DFT results

Task: estimate the r2SCAN-D4//ωB97X-D3(BJ) result for the gas-phase dissociative ionization e⁻ + GaPhCl2 → GaPhCl + Cl⁺ + 2 e⁻ (remark: not checked against measurements).
Answer: thermochemical threshold energy at 0 K 17.40 eV